First-principles data

compound & space group & case & method & remark & result \\
\hline
chalcopyrite AlGaP2 & - & - & PBEsol on HSE06 bands+SOC & - & electron mobility at 300 K (mean over directions) 342.0 cm²/(V s); electron mobility at 300 K (in the basal plane) 358.2 cm²/(V s); electron mobility at 300 K (along c) 309.7 cm²/(V s) \\
Ir3PtGe2Si2 & Amm2, orthorhombic & - & BLYP & doubtful: it includes the strain energy of another functional's geometry & formation energy -0.10 eV/atom \\
NaK2RbBr4 & P2/m, monoclinic & +3% biaxial strain parallel to (001), zero out-of-plane strain & r2SCAN & - & lowest optical phonon at the zone centre (negative if imaginary) 33.45 cm⁻¹; mean electronic relative permittivity 2.429; long-wavelength refractive index (mean over directions) 1.559 \\
Zn5Se2Te3 & I-4m2, tetragonal & - & Stillinger-Weber (force field) & - & volume 26.2 Å³/atom \\
TaHf3C & Pm-3m, cubic & - & HSE06 & - & calculated band gap 0.00 eV \\
SnSi3 & P-3m1, trigonal & uniaxial [0001] strain of +3% & r2SCAN & - & lowest optical phonon at the zone centre (negative if imaginary) 52.53 cm⁻¹; mean lattice thermal conductivity at 300 K 51.49 W/(m K); lattice thermal conductivity across the c axis at 300 K 60.67 W/(m K); lattice thermal conductivity along the c axis at 300 K 33.14 W/(m K); mean lattice thermal conductivity at 300 K with a single isotope of each element 59.64 W/(m K) \\
YFClI & R3m, rhombohedral & - & r2SCAN+D3(BJ) & - & shear modulus (Hill average) 15.28 GPa; Young's modulus (Hill average) 39.31 GPa; elastic constant C11 103.3 GPa; elastic constant C12 46.15 GPa; elastic constant C13 7.50 GPa \\
1T-hafnium(IV) selenide & - & uniaxial [1-100] strain of -1.6% & rVV10 & - & lowest optical phonon at the zone centre (negative if imaginary) 81.69 cm⁻¹ \\
IrCo3Ba2As4 & C222, orthorhombic & - & PBEsol & doubtful: it relaxed to a cell whose proportions differ from the given one's by over 8% & volume 19.3 Å³/atom \\
TiInNaF6 & P312, trigonal & - & PET-MAD-S 1.6 (machine-learned potential) & - & bulk modulus 27 GPa \\
Pt5In & P-62m & - & PET-OMAD-S (machine-learned potential) & - & volume 15.7 Å³/atom \\
CoZnTi4N2 & Amm2, orthorhombic & +2.4% biaxial strain parallel to (010), zero out-of-plane strain & PBEsol & - & density of states within about 0.2 eV of the Fermi level 0.638 states/eV per atom; energy relative to the unstrained cell 18.73 meV/atom; mean in-plane stress, positive in tension 10.00 GPa \\
TlLi2AsO4 & I-42m, tetragonal & - & r2SCAN & - & lowest optical phonon at the zone centre (negative if imaginary) 66.64 cm⁻¹; mean electronic relative permittivity 3.749; long-wavelength refractive index (mean over directions) 1.936; birefringence (extraordinary less ordinary index) -0.018 \\
PbTiBa2O6 & Amm2, orthorhombic & - & r2SCAN & - & volume 14.6 Å³/atom \\
AlGa3PN3 & Pm, monoclinic & uniaxial [100] strain of -0.8% & SevenNet-0 (machine-learned potential) & - & volume 13.4 Å³/atom \\
Sc2TeS & R3m, rhombohedral & +2% biaxial strain parallel to (11-20), zero out-of-plane strain & r2SCAN & - & mean distance to the nearest neighbour 2.703 Å; shortest distance from S to its first shell of neighbours 2.591 Å; longest distance from S to its first shell of neighbours 2.676 Å \\